a-SiO₂ (4.1 OH/nm²), bis(2,4-dimethylpentadienyl)ruthenium adsorbed on a full inhibitor layer of bis(dimethylamino)dimethylsilane (bound by SiMe2(NMe2)2 + H* → SiC4H12N* + C2H7N; 2.1 per nm²), less one molecule per cell,, slab cell with a surface area of 1.45 nm² by optB88-vdW//r2SCAN+rVV10 (remark: not checked against measurements; one patch of a glass that a learned potential made; the reference layer relaxed to a lower form; the slab has a lower form) -> molecular adsorption energy (negative if bound) -1.08 eV